First-principles data

Within r2SCAN+U, Ca₃Mn₂AmO₈ in P4mm, tetragonal is found to have a sizes of spin moments (with spin-orbit coupling, Mn) of 2.99 μB, a sizes of spin moments (with spin-orbit coupling, Am) of 5.09 μB and a net spin moment (with spin-orbit coupling) of 5.77 μB per formula unit.